Simulation summary

optB88-vdW//rev-vdW-DF2 gives the reaction Ru(cod)(CO)3* → Ru(CO)3* + cod* on Ru(0001) precovered with 1.3 cod per nm² (1.59 nm² cell, cod: 1,5-cyclooctadiene) (remark: the same calculation in rev-vdW-DF2 missed its lab check on clean surfaces' barriers; only an estimate, as no saddle converged) a saddle-point energy with respect to the gaseous reactant of -1.19 eV and a ΔΔE_TS (covered − clean, each vs. gas phase) of 0.53 eV.

RPBE//rev-vdW-DF2 predicts that the reaction Ru(Me-amd)2(CO)2* → Ru(Me-amd)(CO)2* + Me-amd* on Ru/Si-terminated CsCl-type RuSi(110) (Me-amd: N,N'-dimethylacetamidinate) (remark: the path may rise further; only an estimate, as no saddle converged) has a saddle-point energy with respect to the gaseous reactant of 1.91 eV.

RPBE//rev-vdW-DF2 predicts that the decomposition of surface-bound RhH(CO)4 to surface-bound Rh(CO)4 and H on Rh(111) with 7.9 coadsorbed CO per nm² (1.01 nm² cell) (remark: only an estimate, as no saddle converged) has a saddle-point energy with respect to the gaseous reactant of 0.13 eV.

RPBE//rev-vdW-DF2 gives the reaction SiHCl3* → SiHCl2* + Cl* on Si-terminated tetragonal MoSi2(112) precovered with 12.1 O per nm² (1.24 nm² cell) (remark: the layer has a lower arrangement that the search missed; the surface itself rearranges; may include a further rebuilding of the surface; the barrier may be too low, as DFT didn't follow the whole path) a saddle-point energy with respect to the gaseous reactant of 1.77 eV.

RPBE//rev-vdW-DF2 predicts that the decomposition of surface-bound MoBr4 to surface-bound MoBr3 and Br on Mo(110) with 10.7 coadsorbed NH per nm² (1.12 nm² cell) has a saddle-point energy with respect to the gaseous reactant of -0.70 eV.

r2SCAN+rVV10//rev-vdW-DF2 predicts that the reaction Ni(iPr-amd)2* → Ni(iPr-amd)* + iPr-amd* on Al/Ni-terminated NiAl(110) precovered with 12.2 Al per nm² (1.64 nm² cell, iPr-amd: N,N'-diisopropylacetamidinate) (remark: the same calculation in rev-vdW-DF2 missed its lab check on clean surfaces' barriers; the saddle has no imaginary mode on a rigid slab; the surface itself rearranges) has a saddle-point energy with respect to the gaseous reactant of -3.09 eV.

optB88-vdW//rev-vdW-DF2 gives the reaction BH2OC(CF3)(CHC(CF3)(O))* → BHOC(CF3)(CHC(CF3)(O))* + H* on Ir(100) (remark: the same calculation in rev-vdW-DF2 missed its lab check) a saddle-point energy with respect to the gaseous reactant of -1.69 eV.

rev-vdW-DF2 gives surface SiH3N(CH3)2 splitting into N(CH3)2 and SiH3, all adsorbed, on Ni/Si-terminated NiSi(111) precovered with 1.9 C5H5 (Cp) per nm² (1.54 nm² cell) (remark: this method missed its lab check on clean surfaces' barriers; a lower path, on which other bonds change too, may exist; any barrier to entering the layer is left out) a saddle-point energy with respect to the gaseous reactant of -0.34 eV.

optB88-vdW//rev-vdW-DF2 predicts that the reaction NbBr5* → NbBr4* + Br* on Si-terminated NbSi2(10-12) precovered with 6.5 CH3 per nm² (1.53 nm² cell) (remark: the same calculation in rev-vdW-DF2 missed its lab check on clean surfaces' barriers; the barrier may be far too high, as the path may not begin at the reactant's lowest pose; the surface itself rearranges; the layer rearranges into a higher form than its reference, and a lower one may exist; may include a further rebuilding of the surface; any barrier to entering the layer is left out; only an estimate, as no saddle converged) has a saddle-point energy with respect to the gaseous reactant of -0.09 eV.

RPBE//rev-vdW-DF2 predicts that the reaction TiBr4* → TiBr3* + Br* on Al-terminated γ-TiAl(110) precovered with 6.6 C2H5 per nm² (1.37 nm² cell) (remark: the barrier may be too high, as the path starts above the reactants' lowest state; the surface itself rearranges; may include the slab's own magnetism; the layer rearranges into a higher form than its reference, and a lower one may exist; may include a further rebuilding of the surface) has a saddle-point energy with respect to the gaseous reactant of 3.21 eV.

RPBE//rev-vdW-DF2 gives the reaction Cu(Me-amd)* → Cu* + Me-amd* on Al-terminated θ-CuAl2(001) precovered with 15.7 Al per nm² (1.46 nm² cell, Me-amd: N,N'-dimethylacetamidinate) a saddle-point energy with respect to the gaseous reactant of -3.15 eV.

rev-vdW-DF2 gives the reaction SiH3Cl* → SiH2Cl* + H* on Si-terminated MnP-type RhSi(011) (axes b < a < c) precovered with 10.1 F per nm² (1.58 nm² cell) (remark: this method missed its lab check on clean surfaces' barriers; the layer has a lower arrangement that the search missed; the saddle has no imaginary mode on a rigid slab; the surface itself rearranges; counts from the reactant's rearranged layer; may include a further rebuilding of the surface; any barrier to entering the layer is left out; the saddle is mainly another motion than the bond's breaking) a saddle-point energy with respect to the gaseous reactant of -0.48 eV.

rev-vdW-DF2 gives the reaction ScCp3* → Sc(cyclo[CCHCHCHCH])Cp2* + H* on Al/Sc-terminated Al3Sc(111) precovered with 2.5 CH3CH(CH2)CH3 per nm² (2.03 nm² cell) (remark: this method missed its lab check on clean surfaces' barriers; any barrier to entering the layer is left out) a saddle-point energy with respect to the gaseous reactant of -1.05 eV.

rev-vdW-DF2 predicts that SiH3CH3* → SiH2CH3* + H* on Co/Si-terminated CoSi(100) with 3.4 preadsorbed CH2CHCH2 per nm² (1.17 nm² cell) (remark: this method missed its lab check on clean surfaces' barriers; the barrier may be too high, as the path starts above the reactants' lowest state; the layer rearranges into a higher form than its reference, and a lower one may exist) has a saddle-point energy with respect to the gaseous reactant of -0.35 eV and a ΔΔE_TS (covered − clean, each vs. gas phase) of 0.67 eV.

r2SCAN+rVV10//rev-vdW-DF2 predicts that the Al(CH3)2Cl* → Al(CH3)2* + Cl* elementary reaction on Al-terminated Al3Ta ((110) facet) with an Cl precoverage of 8.6 per nm² (1.4 nm² cell) (remark: the same calculation in rev-vdW-DF2 missed its lab check on clean surfaces' barriers; the layer has a lower arrangement that the search missed; the surface itself rearranges; the layer rearranges into a higher form than its reference, and a lower one may exist; may include a further rebuilding of the surface) has a saddle-point energy with respect to the gaseous reactant of 1.74 eV.

optB88-vdW//rev-vdW-DF2 gives the reaction SiCl4* → SiCl3* + Cl* on Ni-terminated δ-Ni2Si(100) (axes b < a < c) precovered with 5.7 Cl per nm² (1.05 nm² cell) (remark: the same calculation in rev-vdW-DF2 missed its lab check on clean surfaces' barriers; any barrier to entering the layer is left out; DFT didn't follow the whole path) a saddle-point energy with respect to the gaseous reactant of -0.05 eV.

RPBE//rev-vdW-DF2 predicts that the reaction Si3H8* → SiH3SiH2SiH2* + H* on Si-terminated PtSi(011) (axes b < a < c) precovered with 4.4 PF3 per nm² (1.58 nm² cell) (remark: the layer has a lower arrangement that the search missed; the search may have missed a lower arrangement of the layer; the saddle is mainly another motion than the bond's breaking) has a saddle-point energy with respect to the gaseous reactant of 1.40 eV.

rev-vdW-DF2 predicts that the dissociation of SiH3Cl* into SiH3* and Cl* on the Si-terminated (112) surface of tetragonal WSi2 precovered with 14.5 Si/nm² (1.24 nm² cell) (remark: this method missed its lab check on clean surfaces' barriers; the search may have missed a lower arrangement of the layer) has a saddle-point energy with respect to the gaseous reactant of -0.01 eV and a ΔΔE_TS (covered − clean, each vs. gas phase) of 0.05 eV.

r2SCAN+rVV10//rev-vdW-DF2 predicts that the reaction Si3H8* → SiH3SiH2* + SiH3* on Si-terminated Mo3Si(110) precovered with 3.0 CO per nm² (1.35 nm² cell) (remark: the same calculation in rev-vdW-DF2 missed its lab check on clean surfaces' barriers) has a saddle-point energy with respect to the gaseous reactant of -1.81 eV and a ΔΔE_TS (covered − clean, each vs. gas phase) of -0.02 eV.

RPBE//rev-vdW-DF2 predicts that the reaction SiH2I2* → SiH2I* + I* on Si-terminated TaSi2(10-12) precovered with 9.2 Cl per nm² (1.53 nm² cell) (remark: the layer has a lower arrangement that the search missed; the barrier may be too high, as the path starts above the reactants' lowest state; the surface itself rearranges; counts from the reactant's rearranged layer; the top may be too high, as its layer is in a higher form than the reactant's; may include a further rebuilding of the surface; the layer is metastable; DFT didn't follow the whole path) has a saddle-point energy with respect to the gaseous reactant of 4.04 eV.

rev-vdW-DF2 predicts that the decomposition of adsorbed Ti(CH3)Cl3 to adsorbed Ti(CH2)Cl3 and adsorbed H on silicon-terminated C54 TiSi2(111) with 10.3 preadsorbed chlorine atoms per square nanometer (1.36 nm² cell) (remark: this method missed its lab check on clean surfaces' barriers; the layer has a lower arrangement that the search missed; the surface itself rearranges; counts from the reactant's rearranged layer; the top may be too high, as its layer is in a higher form than the reactant's; may include a further rebuilding of the surface) has a saddle-point energy with respect to the gaseous reactant of 1.45 eV.

r2SCAN+rVV10//rev-vdW-DF2 gives the reaction Co(Me-amd)2* → Co(Me-amd)* + Me-amd* on Si-terminated CoSi2(111) precovered with 6.1 Co per nm² (1.49 nm² cell, Me-amd: N,N'-dimethylacetamidinate) (remark: the same calculation in rev-vdW-DF2 missed its lab check on clean surfaces' barriers; the barrier may be too high, as the path starts above the reactants' lowest state; DFT didn't follow the whole path; may be bound too weakly, as this method favours another spin) a saddle-point energy with respect to the gaseous reactant of -3.67 eV.

RPBE//rev-vdW-DF2 predicts that the H-elimination step cyclo[CH(CH2CH3)CH2CH2CH2CH2]* → cyclo[C(CH2CH3)CH2CH2CH2CH2]* + H* on a RuAl(110) slab with Al/Ru termination has a saddle-point energy with respect to the gaseous reactant of 1.49 eV.

RPBE//rev-vdW-DF2 predicts that Al(C2H5)3* → Al(C2H5)2* + C2H5* on Cl-precovered (4.4 nm⁻²) Al/Co-terminated CoAl(110) (0.91 nm² cell) (remark: the saddle has no imaginary mode on a rigid slab; the layer rearranges into a higher form than its reference, and a lower one may exist) has a saddle-point energy with respect to the gaseous reactant of 1.14 eV.